Calculated properties

gaseous RuMeF, name: fluoro(methyl)ruthenium
functional: binary-encounter-Bethe (BEB) theory on G0W0 levels//ωB97X-D3(BJ)
remark: not checked against measurements
total electron impact ionisation cross-section at 70 eV: 10.2 Å²
total electron impact ionisation cross-section at 100 eV: 10.2 Å²
total electron impact ionisation cross-section at 200 eV: 8.45 Å²
total electron impact ionisation cross-section at 500 eV: 5.18 Å²
total electron impact ionisation cross-section at 1000 eV: 3.20 Å²

hydrogenated amorphous silicon, with 10% H (modelled as H12Si108), reaction Si-H + H2S → Si-SH + H2 of one molecule with one Si-H bond, at one 1.49 Å bond picked as typical, with the attacked Si bonded to 2 H and 2 Si, and the leaving H to 1 Si
functional: r²SCAN+rVV10
remark: a learned potential made the glass; some cells of the glass have a lower form
ΔE_ZPE (free gas + empty glass → pre-reactive complex): 0.07 eV
ZPE correction to the TS energy (relative to the gas-phase molecule and the empty glass): -0.03 eV
zero-point energy correction to the energy of reaction (from the gas-phase molecule and the empty glass, with the by-product released as free gas): -0.09 eV

N_2O≡Si• dangling bond with added Br, near the Si4O5N2/Si(001) interface, z = 4.1 Å into amorphous Si4O5N2, with z = 0 at interface 1
functional: hybrid DFT (HSE06)
remark: one site in one model; shallow levels aren't counted; a lower structure may be missing
stable charge state throughout the Si band gap: 0.00 e

hydroxylated monoclinic ZrO2(-111) surface (4.5 bridging OH/nm²), N atom (bonded to H and 2 C, and to Zr of the surface) of intact adsorbed HNMe2, adsorbed at a surface density of 0.75 × 10¹⁴ per cm²
functional: HSE06 ΔSCF on r²SCAN+rVV10 geometries
remark: its lab check passed, but had no case like this
EB(N 1s) (adsorbate-free surface E_vac = 0, calibrated to one experimental line): 404.69 eV